Simulation summary

crystal & system & theory & remark & result \\
\hline
(101) face of α-cristobalite (SiO₂) bearing 4.9 single silanols (≡Si–OH) per square nanometre & reaction In-O-H* + SiMe3(NMe2) → In-O-SiMe3* + HNMe2 (next cycle's ligand exchange; following O-H* + InMe3 → O-InMe2* + CH4 and then O-InMe2* + H2O → O-InMe(OH)* + CH4 and then O-InMe(OH)* + H2O → O-In(OH)2* + CH4; the grafted In is bonded to one O and one OH of the surface), simulation cell of area 1.63 nm² & r2SCAN+rVV10 & this method missed its lab check on barriers; a higher saddle may lie on the way; a lower path may exist; the saddle covers only a later part of the step; the saddle covers only part of the step; the starting surface has a lower form & backward activation energy from the adsorbed product complex 1.39 eV \\
otherwise H-passivated Ge(110) surface & reaction GeH3* + H* → GeH2* + H2(g) (elimination from an adsorbed fragment; the group's H leaves with the other site's H) at two bonded surface atoms (Ge-GeH3 and Ge-H), surface supercell of 1.36 nm² & HSE06-D3(BJ)//r2SCAN+rVV10 & not checked against measurements; other bonds change too & backward barrier from the adsorbed products 0.39 eV \\
Ta(110) clean surface & reaction NMe2* → MeN=CH2* + H* (ligand's decomposition on a metal; following HNMe2 → NMe2* + H), surface supercell of 1.23 nm² & rev-vdW-DF2//r2SCAN+rVV10 & other bonds change too; the saddle may be that of another motion; the starting surface has a lower form & reverse barrier height Eb,rev 2.66 eV \\
(0001) surface of β-Si₃N₄ terminated by Cl (6.0 nm⁻²) and NH (6.0 nm⁻²) & etch step (*N)2(*NH)SiCl + H2O(g) → (*N)2SiCl(OH)···*NH2 (H2O adding across the Si-N back bond (to *NH)), in-plane cell area of 1.50 nm² & r2SCAN+rVV10 & this method missed its lab check on barriers; other bonds change too; the product isn't quite the equation's & back-reaction barrier 1.52 eV \\
H-passivated Si(001)-(2×1) with nonrebonded SB step edges & reaction BH3(g) + H* → BH2* + H2(g) (exchange with a surface group; the two bonds swap partners) at a surface Si atom at a step's edge, surface supercell of 4.73 nm² & ωB97M-V//r2SCAN+rVV10 & not checked against measurements; a higher saddle may lie on the way; the saddle covers only a later part of the step; the saddle covers only part of the step & backward barrier from the adsorbed products 0.12 eV \\
GaN(10-10) with each surface Ga terminated by one F and each surface N by one H & etch step *GaF + *NH + HF(g) + HF(g) → *GaF-F + *NH-H + HF(g) (HF splitting its H-F bond over GaF and NH, with a second HF as the proton's relay), in-plane cell area of 0.99 nm² & RPBE//r2SCAN+rVV10 & not checked against measurements; a higher saddle may lie on the way; a lower path may exist; the saddle covers only a later part of the step; the saddle covers only part of the step & backward barrier from the surface-bound products 0.34 eV \\
SiO₂ on Si₀.₇₅Ge₀.₂₅(001) coherently strained to Si & Si dangling bond (backed by two Si and one Ge, a centre of the Pb family) near the interface, 0.9 Å into the Si0.75Ge0.25 from interface 1, total charge 0, reaction: Si-H + H2S → Si-SH + H2 & RPBE & one path at one site in one model; the products have a lower arrangement; not checked against measurements & back-reaction barrier, Eb,rev 1.01 eV \\
bare wurtzite ZnO(10-10) & ligand transfer O* + SiF4 → O-SiF3* + F*, which hands F to a top Zn atom (originally bonded to 3 O), 1.34 nm² cell & ωB97M-V//r2SCAN+rVV10 & not checked against measurements; a higher saddle may lie on the way; the saddle covers only a later part of the step; the saddle covers only part of the step & transition-state energy relative to the final state, ETS − EFS 0.01 eV \\